Computed values

1. AlN (0001) face with adsorbed fluorine (F/top-layer Al atomic ratio = 0.75), surface Al atom (bonded to 3 N and F; 1.8 Å below the adsorbate-free surface's top heavy atom) beside intact adsorbed EtSH, coverage 1.00 per nm²: HSE06 ΔSCF on r2SCAN+rVV10 geometries (remark: its lab check passed, but had no case like this; the slab has an unscreened polarization field; the slab's own field lowers the top's lines by roughly 0.55 eV against the substrate's; a bond of the surface opens) binding energy offset of the aluminum 2p3/2 photoemission peak from the substrate's own peak 0.88 eV
2. hydroxylated α-Al2O3(0001) slab carrying 15.3 bridging OH groups per square nanometer of surface, Al atom (in C4H10AlO2; bonded to 2 O, and to 3 O of the surface) of the adsorbed product of the step O-AlMe(OiPr)* + H2O2 → O-Al(OMe)(OiPr)* + H2O (earlier: AlMe2(OiPr) monomer binds at O-H and loses Me as CH4), coverage 0.73 per nm²: r2SCAN ΔSCF on r2SCAN+rVV10 geometries (remark: its lab check passed, but had no case like this; the product may have lower forms) binding energy offset of the aluminum 2p3/2 photoemission peak from the substrate's own peak 0.13 eV, initial-state part of BE(Al 2p3/2) − BE(substrate Al 2p3/2) -0.24 eV, final-state contribution to the Al 2p3/2 core-level shift relative to the substrate peak 0.37 eV